Simulation summary

Tm2Rh3Ge5 (C2/c), (0 0 1) facet by RPBE => adsorption energy of O by RPBE -0.20 eV, adsorption energy of CO by RPBE -1.01 eV, adsorption energy of O less that of CO by RPBE 0.81 eV
Ti3SnO8 (P2/m) by HSE06 => calculated band gap 3.5 eV
rock-salt scandium monoselenide (Fm-3m), nonmagnetic calculation by r2SCAN => energy of formation -1.8 eV per atom
Ba5Au2O8 (I4/mmm) by r2SCAN => calculated band gap 1.6 eV
V5GeSi2 (I4/mcm), (1 0 2) facet by r2SCAN => work function 4.3 eV
K2CuAs (Cmcm) by r2SCAN => energy of formation -0.5 eV per atom
NiSc7W12O48 (P1) by r2SCAN => volume 18 Å³ per atom
MgAl2Se4 (I-4), (211) surface by r2SCAN+rVV10 => surface energy 0.8 J/m²